DFT results

1. Hf3CuSi3 (No. 12): ab initio molecular dynamics (r²SCAN, at a learned potential's melting point) (remark: with its light atoms made heavier) AIMD mean atomic diffusivity in the liquid at the calculated Tm 2.0 10⁻⁵ cm²/s
2. La2InSi2 (Pbam): ab initio molecular dynamics (r²SCAN, at a learned potential's melting point) (remark: with its light atoms made heavier) AIMD mean atomic diffusivity in the liquid at the calculated Tm 1.7 10⁻⁵ cm²/s